First-principles data

compound	space group	case	method	remark	energy of substitution [eV]
C8 Nb1 Ta3 Ti4	No. 2	boron dopant on a carbon site (BC) (site 4 of 4), 1 in 16	r²SCAN+rVV10	doubtful: it includes the strain energy of another functional's geometry	0.60
Al2 C1 Ga1	No. 194	cadmium dopant on an aluminum site (CdAl), 1 in 36	MACE-MPA-0 (machine-learned potential)	-	1.51
Mo3 Si4 Ti2	No. 14	arsenic dopant on a silicon site (AsSi) (next to 4 Mo, 1 Si and 4 Ti), 1 in 16	HSE	-	0.57
CuAlTe2	I-42d	Cr substituting for Al, 1 in 8	MACE-MPA-0+D3(BJ) (machine-learned potential)	-	1.35
C3 N1 Nb6	No. 146	germanium dopant on a carbon site (GeC) (site 1 of 3), 1 in 12	HSE	-	3.69
molybdenum diphosphide	No. 36	rhodium dopant on a molybdenum site (RhMo), 1 in 12	GGA-PBEsol	-	1.15
A15 chromium metal	-	substitutional antimony atom (SbCr) (14-fold site), 1 in 32	r²SCAN+SOC	doubtful: it includes the strain energy of another functional's geometry	1.46
potassium ferrite	No. 122	lead dopant on an iron site (PbFe), 1 in 8	r²SCAN+rVV10	-	2.80
As2 B5 N3	No. 8	tellurium dopant on an arsenic site (TeAs) (site 1 of 2), 1 in 6	PET-OMat-S (machine-learned potential)	-	3.47
Ge8 Si3 Sn1	No. 1	gallium dopant on a germanium site (GaGe) (site 6 of 8), 1 in 16	WC	doubtful: it includes the strain energy of another functional's geometry	0.25
Cd1 Pb1 Se2	No. 12	indium dopant on a lead site (InPb) (site 1 of 2), 1 in 12	MACE-MPA-0 (machine-learned potential)	-	0.04
pyrite-type ruthenium(IV) oxide	-	rhodium dopant on a ruthenium site (RhRu), 1 in 8	optB88-vdW	doubtful: it includes the strain energy of another functional's geometry	0.44
Co2NiCuAl4	Pmm2	Ru substituting for Co (site 1 of 2), 1 in 8	SevenNet-l3i5 (machine-learned potential)	-	-0.26
Ru4Al3B2	P4/mmm	Ga substituting for Al (next to 2 Al, 4 B and 8 Ru), 1 in 12	r²SCAN	-	1.35
Ca2 Pd1 Pt1	No. 123	silver dopant on a palladium site (AgPd), 1 in 8	GGA-PBEsol	-	0.47
As6 Ga5 In2 P1	No. 8	germanium dopant on an arsenic site (GeAs) (site 1 of 6), 1 in 18	GGA-PBEsol	doubtful	1.00